First-principles data

With DFT-PBEsol, we obtain for ZnGa2S2Te2 [P1] a heat of formation of -0.52 eV atom⁻¹. Calculations on scheelite SrWO4 with mBEEF yield a heat of formation of -2.92 eV atom⁻¹. Experimentally, SrWO4 (I41/a) has a formation enthalpy of -1639.7 kJ/mol (tetragonal, 298 K). With PET-OMAD-S (machine-learned potential), we obtain for hexagonal Hf3Zr3GaSb2 [No. 189] a heat of formation of -0.64 eV atom⁻¹. Calculations on Ca3Hf2TiIr3Ga3 [Imm2] with DFT-r2SCAN yield a heat of formation of -0.51 eV atom⁻¹.